Simulation summary

We ran HSE06 on YNi4GaAl2 [R-3m, No. 166] (remark: doubtful: the average over energy may be far from the value at the Fermi level itself, and can even change the other way) and found that its DOS near E_F (about ±0.4 eV) is 0.360 states/eV per atom.
When the (11-20) surface of In5Te2SeS2 [R-3m] (8.3 Å film) is calculated with HSE06, the E_vac − E_F is 4.30 eV.